{"formula": "cubic InN", "xc": "PET-OMat-S (machine-learned potential)", "G_VRH [GPa]": 55.28, "Hill-averaged Young's modulus [GPa]": 143.7, "elastic constant C11 [GPa]": 162.4, "elastic constant C12 [GPa]": 98.50, "elastic constant C44 [GPa]": 79.76, "isotropic Poisson ratio (VRH)": 0.300}
{"formula": "ZrMg", "sg": "R-3m, no. 166", "case": "(11-20) slab, t_film = 6.1 Å", "xc": "DFT (LDA)", "average DOS within approximately ±0.2 eV of the Fermi level [states/eV per atom]": 1.212}
{"formula": "NiCoSi4", "sg": "C2/m, no. 12", "case": "(1 0 0) slab, t_film = 12.3 Å", "xc": "DFT (LDA)", "work function φ [eV]": 5.03}
{"formula": "MoSeTe", "sg": "P3m1, no. 156", "case": "two-dimensional (2D) nanosheet, N = 2 layers", "xc": "PW91", "remark": "doubtful", "conduction band minimum below the vacuum level [eV]": 4.70}